Computed values

| compound | case | theory | smallest WBI between Te and a bonded F atom | WBI_max(Te–F) | Wiberg bond order of the Te–hydroxide bond |
|---|---|---|---|---|---|
| [TeF$_5$(OH)]2- in aqueous media | distorted octahedral singlet complex | ωB97M-V/SMD//B3LYP-D4 with no outer waters | 0.23 | 0.48 | 0.67 |